Simulation summary

Within a learned potential, VNaN2 in Pna21 is found to have a ΔE from this crystal to the lowest-energy alternative found by structure search (both optimized with a machine-learned interatomic potential) of -61 meV/atom.
Mn4Ge in I4/m was studied in a learned potential, where its ΔE from this crystal to the lowest-energy alternative found by structure search (both optimized with a machine-learned interatomic potential) equals -29 meV/atom.
Within a learned potential, V2O3F4 in P-1 is found to have a ΔE from this crystal to the lowest-energy alternative found by structure search (both optimized with a machine-learned interatomic potential) of 6 meV/atom.